DFT results

Ba₂AlSbO₆ in No. 225; r²SCAN; cell volume per atom: 13 A^3/atom